{"compound": "WS2 monolayer on an IrTe2 electrode", "method": "r2SCAN+rVV10", "work of separation without relaxation [J m⁻²]": 0.328, "vertical separation dz at the interface [Å]": 3.361, "vacuum level shift on adding the 2D layer [eV]": -0.130}
{"compound": "V3Zr on amorphous SiO2", "method": "DFT-r2SCAN", "remark": "a learned potential made the glass; the effective work function missed its lab check", "ideal work of separation with unrelaxed surfaces [J m⁻²]": 2.308}
{"compound": "AgSc–SiO2 interface", "method": "DFT-r2SCAN", "remark": "a learned potential made the glass", "ideal work of separation with unrelaxed surfaces [J m⁻²]": 2.078}
{"compound": "largely disordered La–HfSiO4 interface, with 2 interfacial O atoms per nm²", "method": "DFT-r2SCAN", "remark": "a learned potential made the glass", "ideal work of separation with unrelaxed surfaces [J m⁻²]": 3.417}
{"compound": "CoTa on amorphous SiO2", "method": "DFT-r2SCAN", "remark": "a learned potential made the glass", "ideal work of separation with unrelaxed surfaces [J m⁻²]": 1.964}
{"compound": "Sc3Mo on amorphous SiO2", "method": "DFT-r2SCAN", "remark": "a learned potential made the glass; the effective work function missed its lab check", "ideal work of separation with unrelaxed surfaces [J m⁻²]": 2.962}
{"compound": "Ga3Ba–SiO2 interface", "method": "DFT-r2SCAN", "remark": "a learned potential made the glass; the effective work function missed its lab check", "ideal work of separation with unrelaxed surfaces [J m⁻²]": 1.127}
{"compound": "LuZr on amorphous SiO2", "method": "DFT-r2SCAN", "remark": "a learned potential made the glass; the effective work function missed its lab check", "ideal work of separation with unrelaxed surfaces [J m⁻²]": 3.018}
{"compound": "BeTa on amorphous SiO2", "method": "DFT-r2SCAN", "remark": "a learned potential made the glass", "ideal work of separation with unrelaxed surfaces [J m⁻²]": 2.100}